Task: estimate the r²SCAN result for the (101) NdMgSn surface [I4/mmm] (terminated by half a layer of Mg, with Nd beneath).
Answer: outward displacement of the outermost Mg atoms relative to the slab centre -0.16 Å